First-principles data

Compound, Case, Functional, Remark, Result
bare Co(0001) slab, "Cl atom (bonded to 3 Co of the surface; one of 2 alike) of reacted SOCl2 (split into S (on Co), O (on Co) and 2 × Cl (on Co)), surface concentration Γ = 1.19 nm⁻²", RPBE ΔSCF on r2SCAN+rVV10 geometries, not checked against measurements; other products may be lower, Cl 2p3/2 binding energy shift relative to Cl bonded to S in gas-phase SOCl₂ (work function of the adsorbate-free surface added) -2.92 eV
bare GaN(10-10), "Cl atom (bonded to Ga of the surface) of reacted Si2Cl6 (split into Cl4Si2 (on Ga and N) and 2 × Cl (on Ga)), coverage 1.01 per nm²", PBEsol ΔSCF on r2SCAN+rVV10 geometries, not checked against measurements; other products may be lower, Cl 2p3/2 core-level shift (CLS) from the line of Cl bound to Si in gas-phase Si₂Cl₆ -3.53 eV